{"compound": "Ag2 Au1 Cu1", "space_group": "No. 139", "method": "r2SCAN meta-GGA", "bulk elastic modulus [GPa]": 125}
{"compound": "Cr5 Si2 V1", "space_group": "No. 115", "method": "r2SCAN meta-GGA", "bulk elastic modulus [GPa]": 172}
{"compound": "Ag2 Ca1 Sn1", "space_group": "No. 59", "method": "r2SCAN meta-GGA", "bulk elastic modulus [GPa]": 39}
{"compound": "S9 Sb8", "space_group": "No. 166", "method": "r²SCAN+rVV10", "bulk elastic modulus [GPa]": 33}
{"compound": "Al2 Ba1 Ca1 Ga2", "space_group": "No. 164", "method": "r2SCAN meta-GGA", "bulk elastic modulus [GPa]": 43}
{"compound": "As1 N1 Sr1 Zn2", "space_group": "No. 63", "method": "r2SCAN meta-GGA", "bulk elastic modulus [GPa]": 77}
{"compound": "Nd1 Rb1 S2", "space_group": "No. 166", "method": "r²SCAN+rVV10", "bulk elastic modulus [GPa]": 45}
{"compound": "Au1 Ba6 N1 Pt2", "space_group": "No. 146", "method": "r2SCAN meta-GGA", "bulk elastic modulus [GPa]": 29}
{"compound": "La2Mg12In7", "space_group": "P-3", "method": "r2SCAN meta-GGA", "bulk elastic modulus [GPa]": 45}
{"compound": "Hf1 O6 Sc1 Ta1", "space_group": "No. 102", "method": "r2SCAN meta-GGA", "bulk elastic modulus [GPa]": 219}
{"compound": "Ga12 La4 Rh1", "space_group": "No. 229", "method": "r2SCAN meta-GGA", "bulk elastic modulus [GPa]": 76}
{"compound": "Pt3 Ru4", "space_group": "No. 139", "method": "r2SCAN meta-GGA", "bulk elastic modulus [GPa]": 302}
{"compound": "Au1 O2 Y2", "space_group": "No. 139", "method": "r2SCAN meta-GGA", "bulk elastic modulus [GPa]": 93}
{"compound": "Ga1 La6 Zn2", "space_group": "No. 69", "method": "r2SCAN meta-GGA", "bulk elastic modulus [GPa]": 37}
{"compound": "B1 Cu1 Ti1", "space_group": "No. 63", "method": "r2SCAN meta-GGA", "bulk elastic modulus [GPa]": 194}
{"compound": "Cu1 Ni1 Sr1", "space_group": "No. 187", "method": "r2SCAN meta-GGA", "bulk elastic modulus [GPa]": 61}